Simulation summary

compound  symmetry  method  remark  formation energy from the elements [eV per atom]
TaMoSe4 (tantalum molybdenum selenide)  No. 187  LAK  doubtful: it includes the strain energy of another functional's geometry  -0.70